Calculated properties

Interstitial N in NbAl3 (space group I4/mmm) (under 1 bar each of NH3 and H2, if no compound forms) was studied in RPBE on rescaled r²SCAN geometries (remark: not checked against measurements), where its log10 of the nitrogen solubility (atoms per host atom) at 100 °C equals -20.8, its log10 of the nitrogen solubility (atoms per host atom) at 400 °C equals -11.1 and its log10 of the nitrogen solubility (atoms per host atom) at 800 °C equals -6.4. A N interstitial defect in hexagonal AlV2C (space group #194) (N2 partial pressure of 1 bar, provided no compound precipitates) was studied in DFT-r2SCAN (remark: not checked against measurements; beyond the dilute limit, so only a formal value), where its log10 of the nitrogen solubility (atoms per host atom) at 100 °C equals 5.3, its log10 of the nitrogen solubility (atoms per host atom) at 400 °C equals 0.6 and its log10 of the nitrogen solubility (atoms per host atom) at 800 °C equals -1.5. A N interstitial defect in cubic NbC (space group #225) (N2 partial pressure of 1 bar, provided no compound precipitates) was studied in DFT-r2SCAN (remark: not checked against measurements; the defect's cell may have distorted, which slightly raises its energy), where its log10 of the nitrogen solubility (atoms per host atom) at 100 °C equals -53.1, its log10 of the nitrogen solubility (atoms per host atom) at 400 °C equals -30.8 and its log10 of the nitrogen solubility (atoms per host atom) at 800 °C equals -20.4.